formula  functional  remark  energy of the substitutional Zn above the most stable state of Zn there [eV]  energy of the pair of substitutional Zn and a vacancy on Ru sites above the most stable state of Zn there [eV]  energy of the Zn interstitial or interstitialcy above the most stable state of Zn there [eV]
Zn diffusing along the (101̄2)[12̄10] STGB of hcp Ru  r²SCAN  this method missed its lab check  0.00  1.33  3.70